According to PBEsol, a neutral native O interstitial in Ac2O3 (space group P-3m1) (30-atom cell) has a calculated largest Eg near the Fermi energy of 3.314 eV and a calculated gap between the highest occupied and lowest unoccupied levels of 3.314 eV.
At the PBEsol level, the (110) Ca2BiAs surface (space group P4/mmm) (7.5 Å film) shows a calculated band gap of 0.00 eV.
According to PBEsol+DMFT, W2V2S7Se (space group P3m1) has a largest screened d-shell local moment in the paramagnetic phase of 0.563 μB and a largest equal-time local magnetic moment of any d shell of 1.862 μB.
According to SG4, Cs2AgBiCl6 (space group I4/m) (remark: doubtful: it includes the strain energy of another functional's geometry) has a formation energy from the elements of -1.30 eV/atom.
At the PBEsol level, SnPbSi6C4Ge4 (space group Amm2) shows a density of electronic states g(E) within roughly 0.4 eV on either side of the Fermi level of 0.252 states/eV per atom and an E_mix (ref. SnSi3C2Ge2 and PbSi3C2Ge2, both Fmm2) of 1.679 meV per atom.
According to MACE-MPA-0 (machine-learned potential), MnPt3Sb8 (space group R-3) (remark: not the ground state) has a GH of 41.35 GPa, a Young's modulus (Voigt–Reuss–Hill average) of 102.8 GPa, an elastic stiffness coefficient c11 of 118.0 GPa, an elastic stiffness coefficient c12 of 34.03 GPa, an elastic stiffness coefficient c13 of 45.01 GPa and an elastic stiffness coefficient c33 of 118.6 GPa.
Experimentally, bulk CaI2 (P-3m1) has a band gap of 6.0 eV. At the r2SCAN+D3(BJ) level, a 2D form of 1T-CaI2 (1 layer) shows a calculated band gap of 4.35 eV.
According to PBEsol, a (101) thin film of ScAgAs2 (about 11 Å thick (on the ordered crystal's own axes), with Li for the outermost Ag) has a density of electronic states g(E) within roughly 0.2 eV on either side of the Fermi level of 0.420 states/eV per atom.
At the HSE12s level, the (110) BaZnIn4 surface (space group Cmcm) (9.0 Å film) shows a WF of 3.22 eV.
According to r2SCAN, CdZn2SeTe2 (space group C222) has a lattice constant a of 4.245 Å, a unit-cell edge length b of 7.432 Å and a c-axis lattice parameter of 9.817 Å.
According to HSE12s, Y8BTe4Se3 (space group R-3m) has a density of electronic states g(E) within roughly 0.4 eV on either side of the Fermi level of 0.305 states/eV per atom.
According to MACE-MPA-0 (machine-learned potential), Bi2Sb2AsP3 (space group Cm) has an isotropic aggregate VS of 1.501 km s⁻¹ and a θD from elastic constants of 168.4 K.
According to r2SCAN, BeZn3S4 (space group P-43m) has a calculated largest Eg near the Fermi energy of 3.394 eV and a calculated gap between the highest occupied and lowest unoccupied levels of 3.394 eV.
According to PBEsol, a Sb-for-Te substitution (next to 3 Na, 1 Sr and 2 Th) in Na2SrThTe4 (space group P2/m) (1 in 16) has a ΔE_sub of 2.18 eV.
At the HSE06 level, ScHf3N4 (space group Pm-3m) shows a density of electronic states g(E) within roughly 0.4 eV on either side of the Fermi level of 0.236 states/eV per atom.
According to PBEsol, the (001) CoPt2 surface (space group I41/amd) (11.4 Å film) has a density of electronic states g(E) within roughly 0.2 eV on either side of the Fermi level of 1.394 states/eV per atom, a spin polarisation of the electronic states near the Fermi level of -55.65 % and a largest single-site spin moment (m_max) of 2.069 μB.
According to PBEsol, the (010) ScRhGe surface (space group Pnma) (6.2 Å film) has a specific surface energy of 1.88 J/m^2.
According to SCAN+rVV10, Ge substituting for Al (next to 3 Mg and 6 Y) in MgYAl (space group P31m) (1 in 9) (remark: doubtful: it includes the strain energy of another functional's geometry) has a ΔE_sub of -1.05 eV.
According to HSE06, RaSrNiWO6 (space group F-43m) (remark: not the ground state) has a calculated largest Eg near the Fermi energy of 4.215 eV, a calculated gap between the highest occupied and lowest unoccupied levels of 4.215 eV and a largest single-site spin moment (m_max) of 1.778 μB.
At the r2SCAN level, Sr2ZnAsSb (space group Cmc21) shows a formation energy from the elements of -1.09 eV/atom.
According to LAK, Sc3RhNi2Si2Ge (space group Pm) (remark: doubtful: it includes the strain energy of another functional's geometry) has an E_mix (ref. Sc3RhNi2Ge3 and Sc3RhNi2Si3, both Amm2) of -7.138 meV per atom.
At the PBEsol level, an Al-for-Pd substitution in KNaPdSe2 (space group Cmc21) (1 in 6) shows a ΔE_sub of 0.07 eV.
According to r2SCAN, a neutral vacancy on the W sublattice (next to 5 V and 9 W) in V3W5 (space group P4/mmm) (32-atom cell) has an average outward displacement of the defect's nearest neighbors of -0.024 Å and a largest displacement of a host atom of 0.051 Å.
At the r2SCAN level, the (11-20) surface of Ba2TlPCl2 (space group P-6m2) (6.6 Å film) shows an IP of 2.70 eV.
According to SevenNet-l3i5 (machine-learned potential), a neutral Pd-on-Zn antisite defect in ZrPd6Zn (space group P4/mmm) (32-atom cell, from the pure elements) has a ΔEf of 1.19 eV.
According to r2SCAN, CaCuBi2 (space group P4/nmm) has a lattice constant a of 4.543 Å and a c-axis lattice parameter of 10.01 Å.
At the PET-MAD-S 1.6 (machine-learned potential) level, Rb2PdF3Cl (space group Amm2) shows a formation energy from the elements of -2.21 eV/atom.
According to vdW-DF-C09, a neutral vacancy on the Te sublattice in ZrPtS3Te (space group P3m1) (24-atom cell, from the pure elements) (remark: doubtful: it includes the strain energy of another functional's geometry) has a ΔEf of 2.05 eV.
According to r2SCAN+D3(BJ)-ATM, a Sb-for-S substitution (next to 2 Te and 1 Zr) in a sheet of ZrTeS4 (1 in 48) has a net spin magnetisation per cell of 1 μB and a largest single-site spin moment (m_max) of 0.346 μB.
According to rev-vdW-DF2, Ge (space group P42/mnm) has a calculated minimum direct band gap of 0.787 eV.
According to HSE06, the (110) surface of Hf3Ni2Si4 (space group C2/m) (10.7 Å film) has a density of electronic states g(E) within roughly 0.2 eV on either side of the Fermi level of 0.243 states/eV per atom.
According to r2SCAN+rVV10, β-Ti3Au has a density of electronic states g(E) within roughly 0.4 eV on either side of the Fermi level of 0.984 states/eV per atom.